Simulation summary

RPBE on rescaled r²SCAN geometries predicts that a free-standing 1.24 nm thick (110) film of CoSi (P2₁3) (24 atomic layers, both faces Si-terminated and cut 0.58 Å above the next Co/Si layer, 300 K, current along [001]) (remark: not checked against measurements; functionals differ widely on its moments) has a conductance per unit width in the ballistic limit of 4.24 G₀/nm, a ballistic electrical conductance divided by cross-section area of 0.261 ×10¹⁵ S/m², a ballistic conductance per unit area relative to bulk of 3.46, a conductivity ratio σ/σ_bulk assuming equal, constant relaxation times of 2.86 and a relative contribution of the majority spin channel to the total ballistic conductance of 59 %. RPBE gives an ordered alloy with Al on 1 of 2 Ga sites in GaN (P6₃mc) (wurtzite structure, neutral GaAlN2 cell of symmetry P3m1, Al fills whole (0001) planes, in shear on (10-10) along [-12-10], other stresses relaxed) (remark: not checked against measurements; earlier instabilities weren't tested) a theoretical strength in shear τth (first local maximum of the Cauchy stress) of 18.7 GPa, a shear strain (engineering) at peak stress of 26.3 % and a change in ideal shear strength relative to the pure host of 0.6 %. DFT-LDA predicts that antipolar orthorhombic (Pbca) ZrO2 with La on 6.25% of the cation sites and compensating vacancies on 1.56% of the O sites, with the dopants filling adjacent cation planes in turn, normal to the polar phase's c axis (stress-free, Zr30La2O63 cell) (remark: not checked against measurements) has a calculated bandgap (counting any defect levels) of 3.3 eV. transition-state theory on r²SCAN+rVV10 predicts that the reaction [C4H11O3Si]* + Ru(tmm)(CO)3 → [C4H11O3Si]Ru(tmm)(CO)2* + CO (Ru(tmm)(CO)3 = tricarbonyl(trimethylenemethane)ruthenium) at a full inhibitor layer of butyltrihydroxysilane (bound by Si(nBu)(OH)3 → SiC4H11O3* + H*; 2.8 per nm²), less one molecule per cell, on SiOCH model surface of methylated a-SiO₂ (2.8 Si-CH₃/nm², 1.4 OH/nm²) (1.45 nm² cell, gas at 10 Pa) (remark: not checked against measurements; an unconfirmed saddle; one patch of a glass that a learned potential made; the slab may have a lower form; with estimated vibrations) has an Arrhenius activation energy Ea with the adsorbed state as initial state, T = 250 °C of 2.01 eV, a base-10 logarithm of the Arrhenius A factor for reaction from the adsorbed precursor state in s⁻¹ at 250 °C of 13.1, a decadic logarithm of the rate coefficient in s⁻¹ for reaction out of the adsorbed state at 250 °C of -6.3, a log kb (base 10, backward reaction, s⁻¹) at 250 °C of 8.3 and a log10 of the reactive sticking coefficient at 250 °C of -17.1. r²SCAN + one-dimensional multiphonon theory with HSE06 coupling gives the Mn_Si defect in 4H-SiC (on the hexagonal site of Si, net spin 4 μB at charge -1 and 5 μB at charge -2) (remark: from an extrapolated curve; other routes probably dominate; such values missed their lab check badly, and real capture can be far faster) a direct multiphonon hole capture cross-section at 300 K, charge state -2 of 2.3e-23 cm². rev-vdW-DF2//r²SCAN+rVV10 predicts that SiCl4 adsorbed on hydroxylated α-Al2O3(1-102), with 4.1 terminal OH and 4.1 bridging OH per nm² (coverage 0.82 per nm², intact) (remark: not checked against measurements; at best metastable, as a reacted form is lower in r2SCAN+rVV10) has an adsorption energy, defined as E(adsorbate/surface) − E(surface) − E(free adsorbate) of -0.98 eV. r²SCAN ΔSCF on HSE06 geometries gives a Si atom (bonded to 1 F at 1.59 Å and 3 C at 1.86 to 1.89 Å; bonded to the added F; 0.8 Å into the 4H-SiC from the interface at the Si face (0001) of 4H-SiC) at a Si dangling bond (backed by three C) with added F (charge 0; 0.1 Å into the 4H-SiC from the interface at the Si face (0001) of 4H-SiC) in a stack of SiO2 on the polar faces of 4H-SiC (remark: atoms' shifts narrowly missed their lab check; one small model of the interface; the frozen core made Si's shifts 12% too large in test molecules) a Si 2p core-level shift (CLS) referenced to the average binding energy inside the 4H-SiC with the defect absent of 0.78 eV. RPBE predicts that Ir self-diffusion along the coincidence interface of Ir(111) with N-terminated TiN(111) (matched at 16:13 surface cells, rotated by 13.9°, TiN strained by 0.8% and 0.8%) (remark: the same calculation in r2SCAN missed its lab check; an idealized interface) has an activation energy for diffusion along [1̄01] (including any defect formation energy) of 1.76 eV, an activation energy for diffusion along [12̄1] (including any defect formation energy) of 1.76 eV and an activation energy in the easiest direction minus the bulk value of -2.31 eV. r2SCAN meta-GGA gives Be-doped wurtzite ZnO with Be on 8.33% of cation sites ((0001) film at -2% biaxial strain, one quasi-random Zn44Be4O48 cell, single domain) (remark: the same calculation in r2SCAN+rVV10 missed its lab check) a clamped-film piezoelectric coefficient d33,f along the film normal of 3.60 pm/V. HSE06 on r²SCAN geometries gives an O atom (bonded to 2 In and 1 Ga; 3.10 Å from the defect) at interstitial H (charge -1; as a hydroxyl; nearest metals Ga at 2.4 Å, In at 2.5 Å, Zn at 2.7 Å, In at 2.9 Å and In at 3.0 Å) in amorphous InGaZnO4 of low density (4.75 g/cm³) (remark: such values missed their lab check; a learned potential made the glass; metals trap two of the electrons, and in HSE06 such forms are almost never as stable as charge +1) a NQCC C_Q for ¹⁷O of 3.88 MHz. PBE0-D3(BJ)//ωB97X-D3(BJ) gives the gas-phase dissociation GeF3(OH) → GeF3 + OH (remark: not checked against measurements) a bond cleavage energy at 0 K of 4.24 eV. r²SCAN-D4/SMD//B3LYP-D4 predicts that the aqueous cleavage of the Si-C bond of Si(OH)3-CH3 (a cluster model of a low-k organosilicate) by F⁻ (3 further explicit waters, etchant at 1 mol/L, associative path) (remark: this method missed its lab check; the change with temperature is unreliable) has a common logarithm of the transition-state theory (TST) rate per bond per second in 1 molar etchant at 80 °C of -10.2. r²SCAN+rVV10 gives AlCl₃ adsorbed on clean tetragonal W₂N(001) (β-Mo₂N type) (coverage 0.68 per nm², intact) (remark: this method missed its lab check; counts from the monomer, though the vapour can be largely dimers; the surface is metastable, as it has a lower form; at best metastable, as a reacted form is lower in r2SCAN+rVV10) an adsorption energy, defined as E(adsorbate/surface) − E(surface) − E(free adsorbate) of -3.77 eV. r²SCAN+rVV10 predicts that threefold-coordinated Si atom bonded to two Si and one O, close to the SiO₂/Si(001) interface (1.2 Å into the Si from interface 1, total charge 0, reaction: Si• + NH3 → Si-NH2 + H) (remark: one path at one site in one model; the released atom ends up bonded, not free; an end point may not be fully relaxed; more than one step, with one saddle converged; not checked against measurements) has an activation energy of the forward reaction of 0.37 eV. r2SCAN meta-GGA predicts that wurtzite AlN with Gd on 33.3% of the cation sites ((0001) film at -1% biaxial strain, one quasi-random Al32Gd16N48 cell) (remark: the same calculation in HSE06 missed its lab check; 4f levels left out) has a calculated bandgap (counting any defect levels) of 3.0 eV. r²SCAN+rVV10 predicts that single Pd atom on unsupported 1H-phase MoTe₂ monolayer with one substitutional O at an upper-face Te site (at the transition state for passing through) has an out-of-plane position relative to the sheet centre plane of 1.24 Å, a Pd Bader charge of -0.11 e, a local magnetic moment on the Pd atom from Hirshfeld partitioning of 0.00 Bohr magnetons, a M_tot of 0 Bohr magnetons, a minimum Pd–O separation of 2.06 Å and a minimum Pd–Mo separation of 2.50 Å. r²SCAN+rVV10//rev-vdW-DF2 gives CHCHC adsorbed on CsCl-type RuSi(110) with Ru/Si termination (remark: the same calculation in rev-vdW-DF2 missed its lab check) a formation energy relative to CH₄(g) and H₂(g) of 4.27 eV. LDA on r²SCAN+rVV10 geometries predicts that a free-standing (011) slab of polar orthorhombic (Pca21) Hf₀.₅Zr₀.₅O₂ with 8 cation layers (polar axis c, Hf and Zr in alternate planes, 1×2 cell, with 1 × (F⁻ added on the positive face and O replaced by F on the negative face) per 75 Å² cell) (remark: not checked against measurements; includes the effect of the field from its faces' net charge) has an area-normalized excess energy ΔE/2A (average of both faces, relative to the crystal and free HF and H₂O at 0 K) of 1.419 J m-2 and an energy with respect to the bulk monoclinic (P21/c) phase and isolated HF and H₂O molecules at 0 K of 458.4 meV per cation. r²SCAN + one-dimensional multiphonon theory with HSE06 coupling gives S on O's site in bixbyite In2O3 (Ia-3) (net spin 1 μB at charge +1 and 0 μB at charge 0) (remark: one charge is never the lowest (negative U); other routes probably dominate; such values missed their lab check badly, and real capture can be far faster) an electron capture cross-section σn at 300 K via direct multiphonon emission, defect charge q = +1 before capture of 5.7e-15 cm². TASK on r²SCAN+rVV10 geometries predicts that a shorted capacitor of polar (Pca21) ZrO2 (111) between N-ended WN(0001) electrodes (6 cation planes thick, NiAs-type WN strained to fit the film, abrupt single-domain model, polarization counted from cubic fluorite) (remark: the same calculation in HSE06 missed its lab check; an electrode reconstructed) has an n-type Schottky barrier with polarisation pointing away from the interface of 4.27 eV, an electron injection barrier at the electrode to which the polarization points of 3.22 eV, a φBp at the interface where P points from the electrode into the film of 0.73 eV and a p-type Schottky barrier with polarisation pointing towards the interface of 1.78 eV. optB88-vdW//PBE0-D3(BJ) predicts that the gas-phase reaction Ru(CH2CHCH2)2(cod) → Ru(CH2CHCH2)(cod) + CH2CHCH2 (cod: 1,5-cyclooctadiene) (remark: not checked against measurements) has a reaction enthalpy ΔrH at T = 298 K of 245.5 kJ mol⁻¹. ωB97X-D3(BJ) predicts that the homogeneous gas-phase protolytic reaction between WOF₄ and HCl producing WOClF₃ and HF has a ΔrS(298 K, 1 bar) of 9.3 J/(mol K) and a zero-point energy correction to the reaction enthalpy of 3.9 kJ mol⁻¹. r²SCAN+rVV10 predicts that a Cl atom (bonded to W; one of 2 alike) of gaseous dichlorodioxotungsten (WO2Cl2) (isolated molecule) has a bond length d(Cl-W) of 2.24 Å. DFT (PBEsol) gives vacancy-compensated N-doped ZrO₂ (monoclinic, P21/c) with 3.12% N on anion sites and 1.56% vacancies on O sites (clamped to the polar phase's (111) plane at -2% biaxial strain, in its own lowest orientation, Zr32O61N2 cell) (remark: not checked against measurements; the monoclinic phase is strongly distorted) a mean strain-clamped static permittivity, electronic plus ionic of 23.5, a clamped static ε⊥, with the long axis at approx. 55° and the twofold axis at approx. 55° to the film normal and the normal within its acute angle of 23.9, an average high-frequency dielectric constant ε∞ of 5.41, a smallest principal value of εr^S (static) of 18.4, an intermediate principal low-frequency dielectric constant at constant strain, ionic plus electronic of 23.7 and a largest principal static dielectric constant at fixed strain of 28.6.